Q: What does r2SCAN give for an In atom (bonded to 6 O; 3.62 Å from the defect) at an O vacancy holding two H (charge +2; as one H on metal and a hydroxyl; the missing O was bonded to 4 In; nearest metals In at 2.0 Å, In at 2.1 Å, In at 2.7 Å, In at 2.8 Å and In at 3.8 Å) in In2O3 in the amorphous phase (remark: such values missed their lab check, which had only other elements; a learned potential made the glass)?
A: The quadrupole coupling C_Q of ¹¹⁵In is -129 MHz and the field-gradient asymmetry η is 0.87.

Q: What does LAK on r²SCAN geometries give for an In atom (bonded to 5 O; 2.24 Å from the defect) at an O vacancy (charge +2; the missing O was bonded to 1 In, 1 Ga and 1 Zn; nearest metals In at 2.2 Å, Zn at 2.7 Å, Ga at 2.8 Å, Zn at 3.0 Å and Zn at 3.2 Å) in low-density a-InGaZnO4 (ρ = 5.24 g/cm³) (remark: such values missed their lab check, which had only other elements; a learned potential made the glass)?
A: The quadrupole coupling C_Q of ¹¹⁵In is 324 MHz.

Q: What does HSE06 on r²SCAN geometries give for an In atom (bonded to 5 O; 3.71 Å from the defect) at an O vacancy (charge 0; the missing O was bonded to 1 In and 2 Ga; nearest metals Ga at 2.0 Å, In at 2.0 Å, Ga at 2.7 Å, Ga at 3.2 Å and In at 3.5 Å) in amorphous In-Ga-O with In:Ga = 3:1 (remark: such values missed their lab check, which had only other elements; a learned potential made the glass)?
A: The quadrupole coupling C_Q of ¹¹⁵In is 316 MHz.

Q: What does r2SCAN give for an In atom (bonded to 6 O at 2.12 to 2.39 Å) in amorphous In-Zn-O with In:Zn = 2:1 (pristine, quenched model 1) (remark: such values missed their lab check, which had only other elements; a learned potential made the glass)?
A: The quadrupole coupling C_Q of ¹¹⁵In is -166 MHz and the field-gradient asymmetry η is 0.76.

Task: estimate the r2SCAN result for an In atom (bonded to 5 O; 2.94 Å from the defect) at an O vacancy holding two H (charge +2; as one H on metal and a hydroxyl; the missing O was bonded to 1 In, 1 Ga and 1 Zn; nearest metals Ga at 1.8 Å, Zn at 2.1 Å, In at 2.1 Å, Ga at 3.0 Å and Zn at 3.6 Å) in amorphous InGaZnO_x (In/Ga/Zn molar ratio 2/1/1) (remark: such values missed their lab check, which had only other elements; a learned potential made the glass; includes a lasting rearrangement of the glass).
Answer: quadrupole coupling C_Q of ¹¹⁵In -245 MHz and field-gradient asymmetry η 0.61

Task: estimate the HSE06 on r²SCAN geometries result for an In atom (bonded to 6 O; to 5 O without the defect; 2.86 Å from the defect) at interstitial H (charge -1; as a hydroxyl; nearest metals Ga at 2.6 Å, In at 2.7 Å, In at 2.8 Å, In at 2.9 Å and Zn at 2.9 Å) in amorphous InGaZnO_x (In/Ga/Zn molar ratio 1/4/1) (remark: such values missed their lab check, which had only other elements; a learned potential made the glass; metals trap two of the electrons, and in HSE06 such forms are almost never as stable as charge +1; includes a lasting rearrangement of the glass).
Answer: quadrupole coupling C_Q of ¹¹⁵In -211 MHz

Q: What does HSE06 on r²SCAN geometries give for an In atom (bonded to 4 O; 3.82 Å from the defect) at an O vacancy (charge +2; the missing O was bonded to 2 Ga and 1 Zn; nearest metals Ga at 2.1 Å, Zn at 2.4 Å, Zn at 3.1 Å, Ga at 3.2 Å and Zn at 3.5 Å) in amorphous InGaZnO_x (In/Ga/Zn molar ratio 1/1/2) (remark: such values missed their lab check, which had only other elements; a learned potential made the glass)?
A: The quadrupole coupling C_Q of ¹¹⁵In is -153 MHz.

Q: What does r²SCAN with semicore states give for an In atom (bonded to 6 O at 2.12 to 2.44 Å) in amorphous In-Ga-Zn oxide (In:Ga:Zn = 4:1:1) (defect-free, quenched sample 4) (remark: such values missed their lab check, which had only other elements; a learned potential made the glass)?
A: The quadrupole coupling C_Q of ¹¹⁵In is 301 MHz.

Task: estimate the LAK on r²SCAN geometries result for an In atom (bonded to 5 O; 3.45 Å from the defect) at an O vacancy holding one H (charge +1; as H on metal; the missing O was bonded to 1 In, 1 Ga and 1 Zn; nearest metals Ga at 1.8 Å, In at 2.0 Å, Zn at 2.8 Å, In at 3.4 Å and Zn at 3.7 Å) in amorphous In-Ga-Zn oxide (In:Ga:Zn = 5:1:6) (remark: such values missed their lab check, which had only other elements; a learned potential made the glass).
Answer: quadrupole coupling C_Q of ¹¹⁵In -207 MHz

Task: estimate the HSE06 on r²SCAN geometries result for an In atom (bonded to 6 O; 2.51 Å from the defect) at interstitial H (charge +1; as a hydroxyl; nearest metals Zn at 2.2 Å, In at 2.5 Å, In at 2.6 Å, In at 2.7 Å and In at 2.9 Å) in amorphous In-Ga-Zn oxide (In:Ga:Zn = 10:1:1) (remark: such values missed their lab check, which had only other elements; a learned potential made the glass).
Answer: quadrupole coupling C_Q of ¹¹⁵In 73 MHz

Task: estimate the HSE06 on r²SCAN geometries result for an In atom (bonded to 5 O; 3.22 Å from the defect) at an O vacancy (charge +2; the missing O was bonded to 3 In and 1 Ga; nearest metals In at 2.0 Å, In at 2.4 Å, In at 2.7 Å, Ga at 2.9 Å and In at 3.2 Å) in amorphous InGaZnO_x (In/Ga/Zn molar ratio 4/2/3) (remark: such values missed their lab check, which had only other elements; a learned potential made the glass).
Answer: quadrupole coupling C_Q of ¹¹⁵In -224 MHz

Task: estimate the HSE06 on r²SCAN geometries result for an In atom (bonded to 6 O; to 5 O without the defect; 2.96 Å from the defect) at interstitial H (charge -1; as a hydroxyl; nearest metals In at 2.6 Å, In at 2.7 Å, In at 3.0 Å, In at 3.0 Å and In at 3.1 Å) in amorphous InGaZnO_x (In/Ga/Zn molar ratio 3/1/2) (remark: such values missed their lab check, which had only other elements; a learned potential made the glass; the structure isn't a minimum in HSE06; it may ionize in a larger cell; metals trap two of the electrons, and in HSE06 such forms are almost never as stable as charge +1; includes a lasting rearrangement of the glass).
Answer: quadrupole coupling C_Q of ¹¹⁵In 125 MHz

Q: What does HSE06 on r²SCAN geometries give for an In atom (neighbours O at 2.07, 2.08, 2.28 and 2.40 Å; H at 1.81 Å; nearest metal Ga at 3.05 Å; 1.81 Å from the defect) at an O vacancy holding one H (charge +1; as H on metal; the missing O was bonded to 3 In and 1 Ga; nearest metals In at 1.9 Å, In at 2.5 Å, In at 2.6 Å, Ga at 2.7 Å and Zn at 3.0 Å) in amorphous In-Ga-Zn oxide (In:Ga:Zn = 1:2:1) (remark: such values missed their lab check, which had only other elements; a learned potential made the glass; includes a lasting rearrangement of the glass)?
A: The quadrupole coupling C_Q of ¹¹⁵In is 261 MHz and the field-gradient asymmetry η is 0.18.

Q: What does HSE06 on r²SCAN geometries give for an In atom (neighbours O at 2.07, 2.08, 2.09, 2.20 and 2.23 Å; nearest metal Ga at 2.95 Å; 3.64 Å from the defect) at interstitial H (charge +1; as a hydroxyl; nearest metals In at 2.4 Å, In at 2.6 Å, Ga at 2.7 Å, In at 3.1 Å and In at 3.3 Å) in amorphous InGaZnO_x (In/Ga/Zn molar ratio 2/2/1) (remark: such values missed their lab check, which had only other elements; a learned potential made the glass; includes a lasting rearrangement of the glass)?
A: The quadrupole coupling C_Q of ¹¹⁵In is 198 MHz and the field-gradient asymmetry η is 0.74.

Q: What does r²SCAN with semicore states give for an In atom (bonded to 6 O at 2.05 to 2.27 Å) in amorphous InGaZnO_x (In/Ga/Zn molar ratio 3/2/1) (pristine, quenched model 1) (remark: such values missed their lab check, which had only other elements; a learned potential made the glass)?
A: The quadrupole coupling C_Q of ¹¹⁵In is 224 MHz.

Task: estimate the LAK on r²SCAN geometries result for an In atom (bonded to 4 O; to 5 O without the defect; 2.66 Å from the defect) at an O vacancy holding one H (charge +1; as H on metal; the missing O was bonded to 1 In, 1 Ga and 1 Zn; nearest metals Ga at 2.0 Å, Zn at 2.3 Å, In at 2.7 Å, Zn at 3.3 Å and Zn at 3.5 Å) in amorphous InGaZnO_x (In/Ga/Zn molar ratio 1/3/6) (remark: such values missed their lab check, which had only other elements; a learned potential made the glass; includes a lasting rearrangement of the glass).
Answer: quadrupole coupling C_Q of ¹¹⁵In 588 MHz